| formula | space group | functional | remark | result |
|---|---|---|---|---|
| tetragonal CaZnIn5 | P4/mmm, No. 123 | PBEsol | - | bulk modulus B 45 GPa |
| orthorhombic LiFeSeS | I212121, No. 24 | AM05 | not the ground state; doubtful | formation energy -0.49 eV/atom |
| Li2GaScO4 | I-4 | RPA@r2SCAN | - | formation energy -2.64 eV/atom |
| cubic K3SeO4H | P-43m, No. 215 | r2SCAN | - | computed minimum direct band gap 3.917 eV |